Computed values

- amorphous SiO2 with 1.4 free OH per nm², etch step (*O)2SiF2 + Cl2(g) → (*O)SiClF2 + *OCl (Cl2 breaking the Si-O back bond; once the site has reacted with 1 HF), at the Si that starts bonded to F at 1.58, F at 1.58, O at 1.59 and O at 1.60 Å, whose 1.59 Å bond breaks, 1.45 nm² cell: HSE06-D3(BJ)//r²SCAN+rVV10 (remark: r2SCAN+rVV10 missed its lab check on barriers; a lower path may exist; one patch of a glass that a learned potential made; one site of one small amorphous model; the surface is metastable, as it has a lower form) activation barrier (from the adsorbed state) 3.30 eV, transition-state energy (relative to the separated reactants) 2.89 eV, reverse barrier 1.68 eV, overall barrier (largest rise from any state to a later one) 3.30 eV
- Si(100)-(2×1), with one H on each dimer atom, etch step (*Si)2(*SiH)Si(OCH3) + H2O(g) → (*Si)2Si(OCH3)(OH) + *SiH2 (H2O breaking the Si-Si dimer bond), 1.18 nm² cell: HSE06-D3(BJ)//r²SCAN+rVV10 with a ωB97M-V cluster correction (remark: r2SCAN+rVV10 missed its lab check on barriers) activation barrier (from the adsorbed state) 1.40 eV, transition-state energy (relative to the separated reactants) 1.09 eV, reverse barrier 2.21 eV